Simulation summary

In₂Si₂S₃O₃ (P1), under uniaxial strain of +1% in the [001] direction
functional: r2SCAN
lowest Γ-point phonon frequency excluding acoustic modes (imaginary reported as negative): 62.71 cm-1

BeHgS2 (Cm), +0.75% biaxial strain in the (001) plane
functional: r2SCAN
lowest Γ-point phonon frequency excluding acoustic modes (imaginary reported as negative): 22.79 cm-1
average high-frequency dielectric constant: 6.693
mean long-wavelength refractive index: 2.587

Mo₂Al (I4/mcm)
functional: PET-MAD-S 1.6 (machine-learned potential)
lowest Γ-point phonon frequency excluding acoustic modes (imaginary reported as negative): 115.4 cm-1

Zr₂LiAu (P4/mmm)
functional: PET-MAD-S 1.6 (machine-learned potential)
remark: doubtful: it relaxed to a cell whose proportions differ from the given one's by over 8%
lowest Γ-point phonon frequency excluding acoustic modes (imaginary reported as negative): 69.47 cm-1

YLu₃Sb₂Te₂ (Cm)
functional: PBEsol
lowest Γ-point phonon frequency excluding acoustic modes (imaginary reported as negative): 63.49 cm-1

ordered GaSe₀.₇₅S₀.₂₅ (P6₃mc), (0001)-plane biaxial strain: +2.4%, cell clamped out of plane
functional: HSE06+D3(BJ)
lowest Γ-point phonon frequency excluding acoustic modes (imaginary reported as negative): 13.74 cm-1

SrNi2Si2N (I4/mmm)
functional: HSE06
lowest Γ-point phonon frequency excluding acoustic modes (imaginary reported as negative): 138.2 cm-1

ordered Cd₀.₈₇₅Hg₀.₁₂₅Se (P3m1)
functional: PBEsol
lowest Γ-point phonon frequency excluding acoustic modes (imaginary reported as negative): 15.29 cm-1
lattice thermal conductivity at 300 K, averaged over x, y and z: 2.731 W/mK
phonon thermal conductivity perpendicular to the c-axis at 300 K: 3.040 W/mK
lattice thermal conductivity in the c direction at 300 K: 2.112 W/mK
mean κ_lat of the monoisotopic crystal at T = 300 K: 2.775 W/mK

MgBeZn4S6 (P3m1)
functional: r2SCAN
lowest Γ-point phonon frequency excluding acoustic modes (imaginary reported as negative): 42.07 cm-1
lattice thermal conductivity at 300 K, averaged over x, y and z: 11.53 W/mK
phonon thermal conductivity perpendicular to the c-axis at 300 K: 13.22 W/mK
mean κ_lat of the monoisotopic crystal at T = 300 K: 12.13 W/mK

Ru₂CuPtO₈ (Immm), biaxial ε∥ = -1.5%, (100) plane
functional: r2SCAN
lowest Γ-point phonon frequency excluding acoustic modes (imaginary reported as negative): 35.77 cm-1

HfV₅C₃N₃ (P3m1)
functional: PBEsol
lowest Γ-point phonon frequency excluding acoustic modes (imaginary reported as negative): 68.22 cm-1
ρph(300 K) in the ab plane: 63.09 micro-ohm cm
phonon-induced electrical resistivity in the c direction at 300 K: 154.2 micro-ohm cm
λ: 1.514
300 K electron mean free path: 2.779 nm

Ti3MoIr2 (Cmmm)
functional: PET-MAD-S 1.6 (machine-learned potential)
lowest Γ-point phonon frequency excluding acoustic modes (imaginary reported as negative): 104.3 cm-1

ordered Mg₀.₅Cd₀.₂₅Zn₀.₂₅S (R3m)
functional: HSE06
lowest Γ-point phonon frequency excluding acoustic modes (imaginary reported as negative): 40.87 cm-1

Sr₂AuCu (Fm3̄m)
functional: HSE06
lowest Γ-point phonon frequency excluding acoustic modes (imaginary reported as negative): 48.73 cm-1

Rb₃TaS₂Se₂ (Fmm2)
functional: PBEsol
lowest Γ-point phonon frequency excluding acoustic modes (imaginary reported as negative): 41.27 cm-1
average high-frequency dielectric constant: 3.897
mean long-wavelength refractive index: 1.974

WNb₂CN₂ (Amm2)
functional: PET-OMat-S (machine-learned potential)
lowest Γ-point phonon frequency excluding acoustic modes (imaginary reported as negative): 214.9 cm-1

SiF4 (I-43m), at 4 GPa
functional: PET-OMat-S+D3(BJ) (machine-learned potential)
lowest Γ-point phonon frequency excluding acoustic modes (imaginary reported as negative): 178.4 cm-1

Ni₃Sn₄ (C2/m), P = 5 GPa
functional: r2SCAN
lowest Γ-point phonon frequency excluding acoustic modes (imaginary reported as negative): 102.1 cm-1

MgRuGa (Pmmm), biaxial ε∥ = +2.4%, (100) plane
functional: vdW-DF-C09
lowest Γ-point phonon frequency excluding acoustic modes (imaginary reported as negative): 140.7 cm-1

ordered Ga₀.₂₅Al₀.₇₅Sb₀.₂₅As₀.₇₅ (R3m), -3.6% [11̄00] uniaxial strain, lateral dimensions fixed
functional: PBEsol
lowest Γ-point phonon frequency excluding acoustic modes (imaginary reported as negative): 39.85 cm-1

Rb₂InBiI₆ (R3), P = 1 GPa
functional: r2SCAN
lowest Γ-point phonon frequency excluding acoustic modes (imaginary reported as negative): 16.87 cm-1

B2PAs (Pmc21), +2.4% biaxial strain in the (001) plane
functional: HSE06
lowest Γ-point phonon frequency excluding acoustic modes (imaginary reported as negative): 145.8 cm-1

BaScCuS3 (Cmcm)
functional: PBEsol
lowest Γ-point phonon frequency excluding acoustic modes (imaginary reported as negative): 66.52 cm-1
lattice thermal conductivity at 300 K, averaged over x, y and z: 3.343 W/mK
mean κ_lat of the monoisotopic crystal at T = 300 K: 3.370 W/mK

CrNi₂Ag (P4/mmm), P = 2.5 GPa
functional: r2SCAN
lowest Γ-point phonon frequency excluding acoustic modes (imaginary reported as negative): 104.1 cm-1

SnSe₂ (R3̄m)
functional: optB88-vdW
lowest Γ-point phonon frequency excluding acoustic modes (imaginary reported as negative): 96.21 cm-1

ordered In₀.₇₅Al₀.₂₅N (Pm)
functional: PBEsol
lowest Γ-point phonon frequency excluding acoustic modes (imaginary reported as negative): 86.17 cm-1

Sc₆Al₂NO (Fm3̄m)
functional: PBEsol
lowest Γ-point phonon frequency excluding acoustic modes (imaginary reported as negative): 120.2 cm-1
λ: 0.231
300 K electron mean free path: 7.115 nm

Cd₃STe₂ (Imm2), biaxial ε∥ = -1%, (001) plane
functional: PET-OMAD-S+D3(BJ) (machine-learned potential)
lowest Γ-point phonon frequency excluding acoustic modes (imaginary reported as negative): 27.77 cm-1

PdAgN₂ (R3̄m)
functional: HSE06
lowest Γ-point phonon frequency excluding acoustic modes (imaginary reported as negative): 105.0 cm-1

ordered PbHf₀.₅Zr₀.₅O₃ (P1), P = 1.5 GPa
functional: r2SCAN
lowest Γ-point phonon frequency excluding acoustic modes (imaginary reported as negative): 18.33 cm-1

SnSiO4 (I-4)
functional: PBEsol
lowest Γ-point phonon frequency excluding acoustic modes (imaginary reported as negative): 119.8 cm-1

purple plague (AuAl₂), (001)-plane biaxial strain: +2.4%, cell clamped out of plane
functional: PBEsol
lowest Γ-point phonon frequency excluding acoustic modes (imaginary reported as negative): 204.0 cm-1